formula; symmetry; theory; remark; result
monoclinic BiFr3KPt2Sb3(100); No. 6; r2SCAN+rVV10; may be polar; E_surf 0.33 J/m^2
PbMgCd4O2(OH)6F4; Pm; derived from G0W0 from HSE06; -; Eg(G0W0) − Eg(HSE06) 1.31 eV
orthorhombic BiCdNa3O(130); No. 63; r2SCAN+rVV10; -; E_surf 0.46 J/m^2
hexagonal Ga2Mo3N6; No. 193; r2SCAN; -; mean atomic volume 10.1 Å^3/atom
orthorhombic FeO4Si; No. 63; r2SCAN+U; -; "D_calc 3.91 g/cm3; decomposition energy (negative if stable) 249 meV per atom; Fermi-level density of states 0.09 per eV per atom"
tetragonal Cu5Se3; No. 136; HSE06+D3; -; "max. atomic moment 0.14 μB; net magnetization 0.08 T"
tetragonal CoMoNiS4; No. 122; r2SCAN+rVV10; -; "D_calc 5.25 g/cm3; decomposition energy (negative if stable) 39 meV per atom; E_coh 4.71 eV/atom; Fermi-level density of states 0.37 per eV per atom"
orthorhombic Cu4Fe3In8MnO20; No. 25; r2SCAN+U; -; "max. atomic moment 3.85 μB; net magnetization 0.00 T; E(lowest non-FM order) − E(FM) -191 meV per magnetic atom"